## Rh (Fm-3m), Cu-O pair (Cu on Rh's site and interstitial O), 108-site supercell
PBEsol on rescaled r2SCAN geometries results
remark: not checked against measurements
maximum binding energy among the configurations examined (attraction positive): 0.374 eV

## TeZn, Agᵢ center
HSE results
remark: a lower state may be missing; the guest may have taken a host atom's site; this method missed its lab check
lowest charge state that is stable: -1 e

## Si(110) with a monolayer of H (one on each outermost Si atom), etch step (*Si)(*SiH)Si(OH)2 + H2O(g) → (*SiH)Si(OH)3 + *SiH (H2O breaking the Si-Si back bond; once the site has reacted with 1 H2O), supercell cross-section 1.25 nm²
HSE06-D3(BJ)//r2SCAN+rVV10 with a CCSD(T) cluster correction results
remark: r2SCAN+rVV10 missed its lab check on barriers
E(TS) − E(adsorbed reactants): 1.23 eV
ΔETS vs. isolated reactants: 0.79 eV
backward barrier: 2.32 eV
overall activation energy (maximum energy increase from any state to any subsequent state): 1.23 eV

## Zn substituting for Zr in amorphous Zr₄₁Si₁₁N₄₈, averaged over the different sites
r²SCAN results
remark: a learned potential made the glass
Bader effective charge of Zn, positive for electron loss: 1.02 e
atoms-in-molecules (AIM) volume of Zn: 11.4 Å³
magnetic moment of the zinc atom, m(Zn): 0 μB
shortest interatomic distance from Zn: 2.01 angstrom

## bare bixbyite Y₂O₃(111) slab, etch step (*Cl)2(*O)2(*OH)3YCl → the surface without it + YCl3(g) (YCl3 leaving; once the site has reacted with 3 HCl), supercell cross-section 1.94 nm²
RPBE//r2SCAN+rVV10 results
remark: not checked against measurements
reaction energy ΔE with the products at infinite separation: 2.93 eV
E_des of the gaseous product: 2.68 eV

## a rearranged form of amorphous HfO2 with F, after adsorbing 5.0 HF per nm², 1.20 nm² cell
RPBE//r2SCAN+rVV10 results
remark: a rebuilt layer, which a real surface needn't reach; one patch of a glass that a learned potential made
vacuum-level shift ΔE_vac from the unmodified surface, with the slab-interior potential as reference: -0.28 eV

## a-In-Zn-O (cation ratio In:Zn = 1:1), O atom (bonded to 2 In and 2 Zn; 2.94 Å from the defect) at an O vacancy holding one H (charge +1; as H on metal; the missing O was bonded to 3 In; nearest metals In at 1.9 Å, In at 2.3 Å, In at 2.6 Å, Zn at 3.3 Å and Zn at 3.3 Å)
HSE06 on r2SCAN geometries results
remark: such values missed their lab check; a learned potential made the glass; includes a lasting rearrangement of the glass
nuclear quadrupole coupling constant C_Q of ¹⁷O: 2.16 MHz

## NH-precovered Mo(110) (9.1 NH per nm²) with adsorbed Mo(C₆H₆)(CO)₃, cell cross-section 1.75 nm^2
rev-vdW-DF2 results
remark: this method missed its lab check on clean surfaces; the layer rearranges into a lower form than its reference
surface binding energy of the adsorbate, Eb (negative if bound): -3.79 eV

## diamond (C), V_{C}–Al_{C} pair, charge -2, spin 1/2, about C2h symmetry, nucleus: C with 4 C at 1.53 to 1.55 Å, 2.44 Å from the atom with the most spin, mean of 4 alike
HSE results
¹³C Fermi contact term a: 9.06 MHz
b(¹³C) (where A∥ = a + 2b): 1.88 MHz
spin-up minus spin-down electron count in the atom's Voronoi cell: 0.013 electrons
l = 0 projected spin population in the atom's PAW sphere: 0.002 electrons
spin-up minus spin-down p occupation in the atom's PAW sphere: 0.009 electrons

## unsupported (210) nanosheet comprising 8 cationic layers of antipolar Pbca-ZrO₂, planes indexed using lattice constants 10.1, 5.3, 5.1 Å, after adsorption of 3 H₂O on each face of the 74 Å² cell
one-shot HSE06 on r2SCAN+rVV10 orbitals and geometries results
remark: not checked against measurements; sensitive to the arrangement of H; the k-mesh can miss a band edge
average bulk-based EA of the two surfaces: 1.79 eV

## reactant complex for gas-phase abstraction from WOF₄ by SiCl₃ to give WOF₃ and SiCl₃F, spin doublet
ωB97X-D3(BJ) results
entropy with respect to the infinitely separated reactants (298 K, 1 bar): -149.2 J/(mol K)
bond length d_W–Cl of the additional bond between the two reacting species: 2.91 angstrom
Mayer bond order (MBO) of the additional W–Cl bond linking the reactants: 0.21
total Hirshfeld charge of the reactant 1 fragment: -0.13 e
total spin population on the atoms of the first reactant: 0.02

## polar orthorhombic Hf₀.₅Zr₀.₅O₂ whose cation sites are 6.25% Al and 3.12% Ti, with 1.56% of the O sites vacant to compensate, zero external stress, single Zr₁₅Hf₁₄Al₂TiO₆₃ SQS cell, lowest-lying free (unconstrained) switching path found, 32-f.u. cell
HSE06 on r2SCAN+rVV10 geometries results
remark: not checked against measurements
ferroelectric switching barrier: 22.1 meV per formula unit

## gaseous NbCl4(NHtBu), name: (tert-butylamido)tetrachloroniobium
G0W0@ωB97X-D3(BJ)//ωB97X-D3(BJ) results
remark: not checked against measurements
vertical ionization energy from occupied level 7 (counted from the HOMO, degenerate levels as one): 12.9 eV
vertical ionization energy from occupied level 8 (counted from the HOMO, degenerate levels as one): 12.9 eV
vertical ionization energy from occupied level 9 (counted from the HOMO, degenerate levels as one): 13.3 eV
vertical ionization energy from occupied level 10 (counted from the HOMO, degenerate levels as one): 13.5 eV
vertical ionization energy from occupied level 11 (counted from the HOMO, degenerate levels as one): 13.6 eV
vertical ionization energy from occupied level 12 (counted from the HOMO, degenerate levels as one): 13.7 eV

## Zn interstitial in hydrogenated amorphous silicon (a-Si:H, 10 at.% H), EF halfway between the valence and conduction band edges
PBEsol on r2SCAN geometries results
remark: not checked against measurements; a learned potential made the glass; no lower charge was tried
preferred charge state: 0.00 e

## NiSi (Pnma), free-standing 1.11 nm thick (001) film, 16 atomic planes, both sides ending in Si 0.59 Å above the adjacent Ni plane as cut, ordered H overlayer adsorbed on the upper side at 5.9 atoms nm⁻², current in the [010] direction at 300 K
PBEsol on rescaled r2SCAN geometries results
remark: not checked against measurements
width-normalised Sharvin conductance GSh/W: 7.91 G₀/nm
ballistic conductance normalised to cross-sectional area: 0.551 ×10¹⁵ S/m²
Sharvin conductance per unit area relative to the bulk value: 0.955
conductivity ratio σ/σ_bulk assuming equal, constant relaxation times: 0.732
G_bal/G_bal,clean along the same crystal direction: 1.00

## a-In-Ga-O (cation ratio In:Ga = 1:2), O atom (bonded to 2 In and 2 Ga at 1.92 to 2.29 Å), defect-free quenched configuration #7
r²SCAN results
remark: such values missed their lab check; a learned potential made the glass
nuclear quadrupole coupling constant C_Q of ¹⁷O: 1.43 MHz
quadrupolar asymmetry parameter ηQ: 0.35